First-principles data

clean p(2×2)-reconstructed Si₀.₅Ge₀.₅(100) surface with asymmetric dimers, surface Si atom (bonded to 3 Si and Ge, and to Ru of the adsorbate; 1.7 Å below the adsorbate-free surface's top heavy atom) beside intact adsorbed Ru(EtCp)2, surface coverage 0.82 nm⁻² | r2SCAN ΔSCF on r2SCAN+rVV10 geometries (remark: its lab check passed, but had no case like this; one random arrangement of the alloy; partly dissociated, with a bond stretched by over 18%) | E_B(Si 2p3/2) (adsorbate-free surface E_vac = 0, calibrated to one experimental line) 104.32 eV | Si 2p3/2 relative binding energy (substrate line set to zero) 0.11 eV | Si 2p3/2 CLS in the initial-state approximation, relative to the substrate peak 0.07 eV | Si 2p3/2 final-state shift vs. the substrate line 0.04 eV
the gas-phase dissociation TiPh(OMe)3⁺ → Ti(OMe)3⁺ + Ph | ωB97M-V//ωB97X-D3(BJ) (remark: not checked against measurements) | ΔE_diss(0 K) 1.60 eV
GeAsSe (No. 52), oxygen in an interstitial position (Oᵢ), atoms exchanged with reservoirs of the pure elements | r2SCAN+rVV10 with HSE06 band edges (remark: a lower state may be missing; not checked against measurements) | formation energy with the Fermi level at midgap -1.11 eV
P at the Σ11 (113)[1-10] symmetric tilt grain boundary in bcc Mo, 1.01 solute atoms per nm² | RPBE (remark: the same calculation in r2SCAN missed its lab check) | ΔE_seg of the lowest-energy segregation site vs. the most stable bulk Mo site (negative = favourable) -2.02 eV
interstitial O near the interface of Al2O3 on cation-terminated In0.5Ga0.5As(001), 0.7 Å into the In0.5Ga0.5As from interface 2, the lower cation-terminated (001) face of In0.5Ga0.5As against Al2O3, bonded to 1 As + 1 In at charge +2, bonded to 1 Al + 1 Ga + 1 In at charge -2 | DFT-HSE06 (remark: one site in one model; this method missed its lab check) | effective correlation energy U for defect charge q = +1 0.09 eV
monolayer In₂Se₂Te in the α-In₂Se₃ structure with atomic sequence Se–In–Te–In–Se from bottom to top, polar starting point (bottom metal in tetrahedra, top metal in octahedra), relaxed | DFT-r2SCAN (remark: not checked against measurements; another form is lower than the polar one) | VBM relative to the vacuum level above -5.905 eV | conduction-band minimum (CBM) measured from the upper-surface vacuum level -5.612 eV
amorphous Ga-Zn oxide (Ga:Zn = 1:1), Ga atom (bonded to 4 O at 1.82 to 1.90 Å) (the higher in coupling of 2 such), defect-free, quenched sample 6 | r2SCAN with semicore states (remark: such values missed their lab check; a learned potential made the glass) | ⁷¹Ga quadrupolar coupling constant C_Q 27.0 MHz
intermediate of the gas-phase ligand exchange Ir(acac)3 + BH3 → IrH(acac)2 + BH2OC(CH3)(CHC(CH3)(O)), singlet, with both the old and the new bonds; acac: acetylacetonate | PW6B95-D3(BJ)//ωB97X-D3(BJ) (remark: not checked against measurements) | ΔH(298 K) relative to separated reactants -92.4 kJ/mol
interstitial O near the interface of amorphous HfO2 on amorphous Al2O3, 0.3 Å into the amorphous Al2O3 from interface 2, bonded to 2 Al + 1 Hf at charge 0, bonded to 2 Al + 1 Hf at charge -2, Fermi level at the VBM of amorphous HfO2, against O2 molecules | DFT-r2SCAN (remark: one site in one model; not checked against measurements) | defect formation energy in charge state 0 0.23 eV | defect formation energy in charge state -1 1.73 eV
o-hafnium dioxide (No. 29), hydrogen–aluminum defect pair (Hᵢ–Al_Hf), charge +1, spin 1/2, about C1 symmetry, nucleus: O with 1 H at 0.98 Å, 1 Al at 1.94 Å and 2 Hf at 2.37 to 2.57 Å, 2.73 Å from the atom with the most spin | DFT-HSE06 (remark: a lower, rearranged state exists; the electron may be partly the host's own) | PAW-sphere p spin population of the atom 0.018 electrons
an O vacancy in amorphous In-Y oxide (In:Y = 5:1), mean over sites | DFT-HSE06 (remark: a learned potential made the glass; probably too shallow; leaves out levels buried in the valence band, so may be too shallow; some of its traps are shallow in r2SCAN, and may ionise in a larger cell) | occupied Kohn-Sham defect level with respect to the conduction band edge, charge 0 -0.94 eV
rock-salt AlN co-doped with 8.33 at.% Ca and 8.33 at.% Sn (cation basis), cell and ions relaxed to zero stress, single Al₄₀Ca₄Sn₄N₄₈ SQS cell | r2SCAN+rVV10 | average effective coordination number of N 5.7 | mean bond distance of N to its bonded neighbours 2.065 angstrom
O_i near the interfaces of the Hf₀.₅Zr₀.₅O₂/SiO₂/Si(001) stack, SiO₂/Si(001) interface 1 (upper Si face), 0.9 Å into the a-SiO₂, bound to 2 Si in the +1 charge state and 2 Si in the -2 state | DFT-HSE06 (remark: one site in one model; its rebonding leaves an atom further out short of a bond; the defect moves or rebonds away from this site; not converged with the cell's size; its depth differs with its charge; this method missed its lab check) | effective correlation energy U for defect charge q = -1 -2.03 eV
ruthenium metal (No. 194), substitutional Ti-P pair (both on Ru sites), separated by 4.06 Å, their lattice sites by 4.27 Å, 3 host atoms adjacent to both, 96-site supercell | PBEsol on rescaled r2SCAN geometries (remark: the same calculation in r2SCAN missed its lab check on indium's pairs in Cu and Ag; the interaction reaches far, so further shells and periodic images may matter) | binding energy (positive for attraction) -0.236 eV
amorphous oxide with a metal composition of In:Ga:Zn = 1:1:4, O atom (bonded to 1 In and 3 Zn; 3.06 Å from the defect) at an O vacancy with one H 4.2 Å away (charge -1; as H on metal; the missing O was bonded to 4 Zn; the metals nearest to the vacant site are Zn at 1.5 Å, Zn at 1.7 Å, In at 2.1 Å, Zn at 2.7 Å and Zn at 3.3 Å) | DFT-r2SCAN (remark: such values missed their lab check; a learned potential made the glass; it may ionize in a larger cell; metals trap two of the electrons, and in HSE06 such forms are almost never as stable as charge +1) | ¹⁷O quadrupole coupling constant (C_Q) 2.88 MHz | asymmetry η_Q of the quadrupole coupling tensor 0.45
(101)-oriented alpha-cristobalite SiO₂ with 4.9 Q3 Si-OH surface sites per nm², band of the O-H stretch of hydrogen-bonded OH bonded to Al and Si (one mode per cell) at the reacting site after the step O-SiMe3* + AlMe3 → O-AlMe2* + SiMe4 (earlier: SiMe3(NMe2) binds at O-H and loses NMe2 as HNMe2), 1.6 nm² surface cell | rev-vdW-DF2 (remark: the product may have lower forms) | mean internuclear distance r of the bonds taking part in the stretch 0.991 angstrom
aqueous Si-C hydrolysis of low-k OSG (cluster model Si(OH)₃-CH₃), +2 explicit H2O, pure H2O, direct, no adduct | DLPNO-CCSD(T)/CBS//B3LYP-D4 plus ωB97M-V/SMD solvation (remark: this method missed its lab check; the change with temperature is unreliable) | decadic logarithm of the Eyring–Polanyi rate per bond in s⁻¹ at 80 °C in neat water -22.7 | decadic logarithm of the Eyring–Polanyi rate per bond in s⁻¹ at 160 °C in neat water -18.0
product complex of the gas-phase protolysis Rh(EtCp)(CO)2 + CH3SH → Rh(CH3S)(CO)2 + EtCpH, singlet; EtCpH: 1-ethylcyclopentadiene | ωB97X-D3(BJ) | relative entropy at 298 K and 1 bar (vs. separated reactants) -166.1 J/(mol K) | Hirshfeld group charge Q of the atoms originating from the first reactant 0.20 e
amorphous gallium-zinc oxide (5:1 Ga:Zn), Ga atom (bonded to 5 O at 1.87 to 2.05 Å), quenched sample no. 3, free of defects | r2SCAN with semicore states (remark: such values missed their lab check; a learned potential made the glass) | ⁷¹Ga quadrupolar coupling constant C_Q 25.0 MHz
reaction Rh(hfac)(CO)2* + O* → Rh(CF3C(O)CC(CF3)O)(CO)2* + OH* on Rh(211) precovered with 5.6 O per nm², 1.78 nm² cell, hfac: hexafluoroacetylacetonate | RPBE//rev-vdW-DF2 (remark: the layer rearranges into a higher form than its reference, and a lower one may exist) | activation barrier with respect to the separately adsorbed reactants 2.82 eV
the reaction Sc(Me-amd)Cp2* → ScCp2* + Me-amd* on Al/Sc-terminated Al3Sc(111) precovered with 10.3 Sc per nm², 2.03 nm² cell, Me-amd: N,N'-dimethylacetamidinate | RPBE//rev-vdW-DF2 (remark: the program warned about an electronic state; an adsorbate's ring lies on the surface, and has nearly left its metal; an adsorbed state may be short-lived; it may split as it lands; the barrier may be far too high, as the path may not begin at the reactant's lowest pose) | intrinsic activation energy of the surface step, from the adsorbed reactant 1.38 eV
AuAl2 (Fm-3m), Hf migration by the vacancy mechanism, on Al's site, paired with a vacancy of Al | optB86b-vdW on r2SCAN geometries (remark: not checked against measurements; activation energies built on it missed their lab check) | 3D migration barrier 0.91 eV | E_saddle,max (solute hops) − E_min (solute–vacancy pair) 0.67 eV
4H-carborundum, chlorine–carbon defect pair (Cl_C–C_Si), 4H polytype, charge state 0, point group Cs | RPBE at r2SCAN's lattice | ⟨d(C–C)⟩ over 3 C neighbors of the defect C 1.594 angstrom
uncoated wurtzite-phase ZnO (10-10), ordered monolayer of the carboxylic acid C5H10O2 (R-COOH → RCOO* + H*, R = butyl, H* on a surface anion), 2-molecule cell, 3.98 molecules/nm² | rev-vdW-DF2 | number of gauche dihedrals in the tail chains 0 per cell | ⟨N_bonds⟩ (molecule–surface) 1.5 per molecule | mean bond length between adsorbate O and surface Zn 1.98 angstrom